First-principles data

YIn2N3 in Immm, no. 71 was studied in DFT-PBE, where its E_form equals -0.36 eV atom⁻¹. ReSTe in F-43m, no. 216 was studied in DFT-PBE (remark: doubtful: it includes the strain energy of another functional's geometry), where its E_form equals -0.35 eV atom⁻¹. Within DFT-r2SCAN, RuRhAl2 in P4/mmm, no. 123 (remark: doubtful: it includes the strain energy of another functional's geometry) is found to have an E_form of -0.98 eV atom⁻¹. Within DFT-PBEsol, MgCdZnO3 in P3m1 (remark: doubtful: it includes the strain energy of another functional's geometry) is found to have an E_form of -1.68 eV atom⁻¹.